First-principles data

Within rev-vdW-DF2, Se vacancy in freestanding monolayer 1T-SnSe2 (remark: a carrier spreads over the cell; such values missed their lab check) is found to have a transition level above valence band (+2/+1) of -0.17 eV, a transition level below conduction band (+2/+1) of 0.89 eV, a transition level relative to the vacuum level (+2/+1) of -6.35 eV, a transition level above valence band (+1/0) of 0.38 eV, a transition level below conduction band (+1/0) of 0.34 eV and a transition level relative to the vacuum level (+1/0) of -5.80 eV.